| Compound | Symmetry | Theory | Result |
|---|---|---|---|
| Ga3Cl7 | Pna21 | r2SCAN+rVV10 | occupation n_4s per Ga atom 1.2; occupied Ga 4s band center relative to the valence band maximum -4.53 eV; occupation n_4p per Ga atom 1.2; occupation n_3p per Cl atom 5.4; occupied Cl 3p band center relative to the valence band maximum -2.06 eV |
| Mg4Ni2GaAl intermetallic | P-6m2, #187 | DFT (r2SCAN) | occupation n_3d per Ni atom 9.0; occupied Ni 3d band center relative to the Fermi level -1.77 eV; occupation n_4s per Ga atom 1.5; occupied Ga 4s band center relative to the Fermi level -6.49 eV; occupation n_4p per Ga atom 3.2; occupied Ga 4p band center relative to the Fermi level -2.69 eV |
| Y3Mg3IrCuAg | P-6, #174 | DFT (r2SCAN) | occupation n_4d per Y atom 2.3; occupied Y 4d band center relative to the Fermi level -1.97 eV; occupation n_5d per Ir atom 8.2; occupied Ir 5d band center relative to the Fermi level -2.62 eV; occupation n_3d per Cu atom 9.8; occupied Cu 3d band center relative to the Fermi level -3.19 eV |
| Pd5AuBi4 | I4 | DFT (r2SCAN) | occupation n_4d per Pd atom 9.4; occupied Pd 4d band center relative to the Fermi level -2.81 eV; occupation n_5d per Au atom 9.7; occupied Au 5d band center relative to the Fermi level -4.61 eV; occupation n_6s per Bi atom 1.8; occupied Bi 6s band center relative to the Fermi level -10.93 eV |